HSE06 predicts that Fe on Ga's site next to interstitial H in β-Ga2O3 in C2/m (on the Ga site with 6 O neighbours at a mean 2.00 Å, net spin 4 μB at charge +2 and 5 μB at charge +1) (remark: the pair isn't bound at some charges; from an extrapolated curve; such barriers missed their lab check, and real ones can be far lower) has a Marcus capture barrier (electron capture at charge +2) of 1.77 eV.